Simulation summary

formula; space group; functional; result; lab value
TaFe₂Rh; Fm3̄m, no. 225; r2SCAN; "density 11.79 g/cm³; energy above competing phases 173 meV/atom; cohesive energy 5.78 eV/atom; states at Fermi level 1.09 per eV per atom"; -
Ti₂NbSn; P4₂/mmc, no. 131; r2SCAN; "density 6.97 g/cm³; energy above competing phases 79 meV/atom; cohesive energy 5.04 eV/atom; states at Fermi level 1.15 per eV per atom"; -
La₂PdAg₂Bi₄; P4/mmm, no. 123; r²SCAN+rVV10; "density 9.70 g/cm³; energy above competing phases 231 meV/atom; cohesive energy 3.72 eV/atom; states at Fermi level 0.55 per eV per atom"; -
La₂ScAs; I4/mmm, no. 139; r2SCAN; "density 5.59 g/cm³; cohesive energy 4.56 eV/atom; states at Fermi level 0.921 per eV per atom"; -
Mg₂TiO₄; P3̄, no. 147; r2SCAN; "density 3.29 g/cm³; energy above competing phases 71 meV/atom; cohesive energy 5.87 eV/atom"; Mg2TiO4 (Fd-3m): density 3.53 g/cm³ (298 K)
Ag3GaI4; Cmcm; r2SCAN; "density 5.44 g/cm³; energy above competing phases 60 meV/atom; cohesive energy 2.39 eV/atom"; -
InSb; R3̄m, no. 166; r²SCAN+rVV10; "density 5.61 g/cm³; energy above competing phases 67 meV/atom; cohesive energy 2.86 eV/atom; states at Fermi level 0.00 per eV per atom"; "InSb (F-43m): cohesive energy 523 kJ/mol, or 2.71 eV per atom; InSb (zinc blende, F-43m): density 5.74 g/cm³ (solid at melting point)"
NiGe₃; Pnma, no. 62; r2SCAN; "density 6.75 g/cm³; energy above competing phases 255 meV/atom; cohesive energy 3.95 eV/atom; states at Fermi level 0.38 per eV per atom"; -
cubic antiperovskite Ba₃SnO; -; r²SCAN+rVV10; "density 5.64 g/cm³; energy above competing phases -69 meV/atom; cohesive energy 4.25 eV/atom; states at Fermi level 0.02 per eV per atom"; -
MoCuSi₂; C2/m, no. 12; r2SCAN; "density 6.93 g/cm³; energy above competing phases 33 meV/atom; cohesive energy 5.04 eV/atom; states at Fermi level 0.16 per eV per atom"; -
CoPd₅Si₃; Amm2, no. 38; PBEsol; "density 9.25 g/cm³; energy above competing phases 101 meV/atom; states at Fermi level 0.40 per eV per atom"; -
AgGa4P3Se2; R3m; r²SCAN+rVV10; "density 4.83 g/cm³; energy above competing phases 104 meV/atom; cohesive energy 3.54 eV/atom; states at Fermi level 0.21 per eV per atom"; -